## SiGe9 (Imm2)
PET-OMat-S (machine-learned potential) results
lowest ω_opt(Γ) (< 0 if imaginary): 65.94 cm^-1

## orthorhombic PbBaPI (Pmm2, No. 25)
PBE+D3(BJ) results
lowest ω_opt(Γ) (< 0 if imaginary): -35.89 cm^-1

## ZrO2 (Pca21), -1% biaxial strain in the (001) plane
rigid-ion Morse (force field) results
lowest ω_opt(Γ) (< 0 if imaginary): 181.5 cm^-1

## α-quartz SiO2, +0.75% (0001) biaxial strain
Tersoff (force field) results
lowest ω_opt(Γ) (< 0 if imaginary): 139.9 cm^-1

## hexagonal NbGaC2 (P63mc, No. 186)
GGA-PBEsol results
lowest ω_opt(Γ) (< 0 if imaginary): 82.14 cm^-1

## SnPb3C2Ge2 (Pmm2)
MACE-MPA-0 (machine-learned potential) results
lowest ω_opt(Γ) (< 0 if imaginary): 33.71 cm^-1

## rhombohedral ordered GeS0.5Se0.5 (R-3m, No. 166)
GGA-PBEsol results
lowest ω_opt(Γ) (< 0 if imaginary): -68.27 cm^-1

## WC-type WN, +3% (0001) biaxial strain, out-of-plane dimension fixed
CHGNet 0.3.0 (machine-learned potential) results
lowest ω_opt(Γ) (< 0 if imaginary): 109.8 cm^-1

## MnCoPtNi (Pmm2)
PET-OMat-S (machine-learned potential) results
lowest ω_opt(Γ) (< 0 if imaginary): 109.8 cm^-1

## hexagonal Nb2TaC3 (P-6m2, No. 187)
PET-MAD-S 1.6 (machine-learned potential) results
lowest ω_opt(Γ) (< 0 if imaginary): 87.61 cm^-1

## monoclinic AlGa2Sc3N6 (Cm, No. 8), +1.6% (100) biaxial strain, out-of-plane dimension fixed
GGA-PBE results
lowest ω_opt(Γ) (< 0 if imaginary): 111.1 cm^-1
average electronic part of the relative permittivity: 6.428
static refractive index n(0) averaged over directions: 2.535

## cubic Co4MoTi (F-43m, No. 216)
EAM (force field) results
lowest ω_opt(Γ) (< 0 if imaginary): 52.78 cm^-1